Ga2SbTe4 [I4/m] was studied in PBEsol, where its bulk modulus equals 22 GPa.
Pb2Zn2Se3Te [C2] was studied in PBEsol (remark: without LO-TO splitting), where its highest zone-center phonon equals 215 cm-1.
Within SevenNet-0 (machine-learned potential), rhombohedral Ti3W2 [R-3m, rhombohedral] (remark: without LO-TO splitting) is found to have a highest zone-center phonon of 227 cm-1.
Within SOGGA, monoclinic TaVGe2Si2 [C2/m, monoclinic] is found to have a density of states within about 0.2 eV of the Fermi level of 0.337 states/eV per atom.
monoclinic WMoSe4 [Cm, monoclinic] (at 4 GPa) was studied in r2SCAN+D3(BJ), where its volume equals 19.1 Å³/atom.
CsRbNa2Ti2O6 [Amm2] was studied in MACE-MPA-0 (machine-learned potential), where its formation energy equals -2.55 eV/atom.
trigonal Ag2HfP2 [P-3m1, trigonal] was studied in LDA, where its calculated band gap equals 0.00 eV.
Within PBEsol, trigonal SrZn2F6 [P-31m, trigonal] (-1% uniaxial strain along [1-100]) is found to have a lowest optical phonon at the zone centre (negative if imaginary) of 94.22 cm⁻¹, a mean electronic relative permittivity of 2.320 and a long-wavelength refractive index (mean over directions) of 1.523.